First-principles data

As2N2Nb3Ta (space group Cm) by PET-OMat-S (machine-learned potential) → atomic volume 14.3 Å³/atom